[DFT-LDA] cubic aluminum phosphide, Si_Al center, 1 of 16 replaced (remark: doubtful: it includes the strain energy of another functional's geometry): substitutional energy = 1.68 eV
[GGA-PBEsol] SnSi3C2Ge2 (Pmm2), As substituting for Ge (2-fold site), under +3% of biaxial strain in the (001) plane (on the ordered crystal's own axes), 1 in 8: substitutional energy = -0.16 eV
[GGA-PBE] InGaAl2P4 (Pm), Sn substituting for In, 1 in 4 (remark: doubtful): substitutional energy = 1.03 eV
[DFT-LDA] AgAuF4 (I4/mcm), Na substituting for Ag, 1 in 4: substitutional energy = -3.98 eV
[SevenNet-0 (machine-learned potential)] Ba2ScTaO6 (Amm2), N_O center (next to 2 Ta), 1 of 18 replaced: substitutional energy = 4.49 eV
[RPBE] Al4Te2SeS (Pm), P_S center, 1 of 4 replaced (remark: doubtful: it includes the strain energy of another functional's geometry): substitutional energy = 1.67 eV
[GGA-PBEsol] InHF2 (P4/mmm), Sn_In center, 1 of 8 replaced (remark: doubtful: it includes the strain energy of another functional's geometry): substitutional energy = 0.05 eV
[PBE+D3(BJ)] NbWSe4 (P-3m1), P_Se center (site 4 of 4), 1 of 24 replaced: substitutional energy = 1.41 eV
[PET-OMAD-S (machine-learned potential)] Sn2Si4C5Ge (Cm), Sb substituting for Si (site 1 of 4), 1 in 12: substitutional energy = 2.74 eV
[GGA-PBE] MgZnSi2O6 (R3), Bi_Mg center, 1 of 4 replaced (remark: doubtful: it includes the strain energy of another functional's geometry): substitutional energy = 7.79 eV
[SevenNet-l3i5 (machine-learned potential)] Zr2CN (P4/mmm), Cl substituting for C, 1 in 8: substitutional energy = 0.62 eV
[GGA-PBE] BiSbSeTe2 (R3m), Hf_Sb center, 1 of 7 replaced (remark: doubtful: it includes the strain energy of another functional's geometry): substitutional energy = -1.90 eV
[r²SCAN] SnSi5 (P-3m1), In_Si center (site 4 of 5), 1 of 30 replaced: substitutional energy = 0.75 eV
[r²SCAN] NbSi3C4 (P3m1), substitutional vanadium impurity at the niobium site, 1 of 4 replaced: substitutional energy = -0.57 eV
[PBE+D3(BJ)] WVS3Se (P3m1), Sb_V center, 1 of 4 replaced: substitutional energy = 4.23 eV
[PET-OMat-S+D3(BJ) (machine-learned potential)] Rb2MoAgCl6 (Fm-3m), Se_Cl center, 1 of 18 replaced: substitutional energy = 2.05 eV